Computed values

## tetragonal ordered SnAs0.8P0.2(100) surface (I4/mmm), d_slab = 4.0 Å
HSE results
remark: doubtful: it includes the strain energy of another functional's geometry
surface energy per unit area: 0.3 J m⁻²

## Ni5In (Cmmm), (100) surface, 5.5 Å film
GGA-PBEsol results
surface energy per unit area: 2.1 J m⁻²